DFT results

Compound & Symmetry & Case & Theory & Remark & Result \\
\hline
Ta2Si & Ibam & As substituting for Si, under -1% of biaxial strain in the (100) plane, 1 in 8 & LDA & - & DOS within ~0.4 eV of E$_F$ 0.597 states/eV per atom \\
Ta2Se3S & P3m1 & - & LDA & - & DOS within ~0.4 eV of E$_F$ 0.476 states/eV per atom \\
monoclinic TaWS$_4$ & C2/m, monoclinic & - & PBE+rVV10L & - & DOS within ~0.4 eV of E$_F$ 0.403 states/eV per atom \\
trigonal WSiC$_2$ & P3m1, trigonal & N$_{\mathrm{C}}$ (next to 4 Si), under -0.5% of biaxial strain in the (0001) plane (on the ordered crystal's own axes), 1 in 16 & PBEsol & - & DOS within ~0.4 eV of E$_F$ 0.351 states/eV per atom \\
niobium diselenide & - & As$_{\mathrm{Se}}$ in a sheet, 12.5% As & GFN1-xTB (tight binding) & - & DOS within ~0.4 eV of E$_F$ 0.856 states/eV per atom \\
trigonal Hf$_3$SnSe$_8$ & P$\bar{3}$m1, trigonal & - & optB88-vdW & - & DOS within ~0.4 eV of E$_F$ 0.216 states/eV per atom; enthalpy of mixing ΔH$_{mix}$ from the P$\bar{3}$m1 end members SnSe$_2$ and HfSe$_2$ 37.36 meV/atom \\
ordered NbSe$_{1.25}$S$_{0.75}$ & - & atomically thin sheet & PBEsol & - & DOS within ~0.4 eV of E$_F$ 0.652 states/eV per atom \\
trigonal TiMo$_7$N$_8$ & P3m1, trigonal & P$_{\mathrm{N}}$ (site 2 of 4), 1 in 16 & PBEsol & - & DOS within ~0.4 eV of E$_F$ 0.436 states/eV per atom \\
CuAu-type NaBi & - & Zr$_{\mathrm{Na}}$, 1 in 16 & RPBE & - & DOS within ~0.4 eV of E$_F$ 0.400 states/eV per atom \\
Li & Im-3m & neutral C interstitial, 54-atom cell & PBEsol & - & DOS within ~0.4 eV of E$_F$ 0.467 states/eV per atom \\
BeTiCTe & R3m & neutral Te vacancy, 28-atom cell & PBEsol & - & DOS within ~0.4 eV of E$_F$ 0.456 states/eV per atom \\
L10 PdPt & P4/mmm, tetragonal & neutral O$_{\mathrm{i}}$, 32-atom cell & r2SCAN & doubtful & DOS within ~0.4 eV of E$_F$ 1.322 states/eV per atom \\
monoclinic Hf$_3$CN$_2$ & P2/m, monoclinic & B$_{\mathrm{N}}$ (site 2 of 3), 1 in 8 & PBEsol & - & DOS within ~0.4 eV of E$_F$ 0.229 states/eV per atom \\
tetragonal FeCo$_2$Ni & P4/mmm, tetragonal & - & PBE & - & DOS within ~0.4 eV of E$_F$ 0.879 states/eV per atom; DOS spin polarization near E$_F$ -52.25 %; maximum spin magnetic moment on a single atom 2.776 Bohr magnetons \\
Al3Au & Pm-3m & - & WC & - & DOS within ~0.4 eV of E$_F$ 0.408 states/eV per atom \\
monoclinic YGe$_3$ & C2/c, monoclinic & Zr$_{\mathrm{Y}}$, 1 in 8 & r2SCAN & - & DOS within ~0.4 eV of E$_F$ 0.295 states/eV per atom \\
Ta3TiSi8 & C222 & - & PBEsol & - & DOS within ~0.4 eV of E$_F$ 0.312 states/eV per atom \\
cubic AgTe$_3$ & Im$\bar{3}$m, cubic & - & r2SCAN & doubtful & DOS within ~0.4 eV of E$_F$ 0.486 states/eV per atom \\
orthorhombic Mo$_3$Ru$_5$ & Pmm2, orthorhombic & W$_{\mathrm{Mo}}$ (next to 4 Mo and 8 Ru), under +3% of biaxial strain in the (001) plane ({10-10} on the underlying hexagonal axes), 1 in 12 & PBE & - & DOS within ~0.4 eV of E$_F$ 1.008 states/eV per atom \\
Ti3CN2 & P-3m1 & P substituting for N, 25% P & r2SCAN & - & DOS within ~0.4 eV of E$_F$ 0.384 states/eV per atom \\
orthorhombic SrCaVTaO$_6$ & Pmmm, orthorhombic & - & PBEsol & - & DOS within ~0.4 eV of E$_F$ 0.247 states/eV per atom; DOS spin polarization near E$_F$ 59.57 %; maximum spin magnetic moment on a single atom 1.302 Bohr magnetons \\
AlBSb2 & R3m & neutral Al vacancy, 28-atom cell & PBE & - & DOS within ~0.4 eV of E$_F$ 0.201 states/eV per atom \\
tetragonal Ti$_2$CuAl & P4/mmm, tetragonal & Pb$_{\mathrm{Al}}$, 25% Pb & LDA & - & DOS within ~0.4 eV of E$_F$ 1.000 states/eV per atom \\
orthorhombic ordered NbW$_{0.5}$Mo$_{0.5}$Se$_4$ & Pmm2, orthorhombic & - & r²SCAN+rVV10 & - & DOS within ~0.4 eV of E$_F$ 0.396 states/eV per atom \\